| Formula | Space group | Method | Result |
|---|---|---|---|
| La3Ta3N8 | P4/mmm | DFT (r2SCAN) | calculated band gap 0.00 eV |
| MnAlSi | I4mm | DFT (r2SCAN) | formation energy -0.29 eV/atom |
| neptunium sesquitelluride | R-3m | r2SCAN+rVV10 | net magnetic moment 0.00 μB/atom |
| SrAu2O4 | P42/mmc | r2SCAN+rVV10 | formation energy -1.15 eV/atom |